First-principles data

Calculations on zirconium on the titanium site in orthorhombic TiPd martensite (1 out of 16) with DFT-HSE06 (remark: doubtful: the cells may differ in a second way, such as a distortion that only some of them made, so their differences needn't come from the stated change) yield a density of states N(E) averaged over approximately E_F ± 0.4 eV of 0.707 states/eV per atom.
With DFT-PBEsol, we obtain for BaCuSi [#187] a density of states N(E) averaged over approximately E_F ± 0.4 eV of 0.750 states/eV per atom.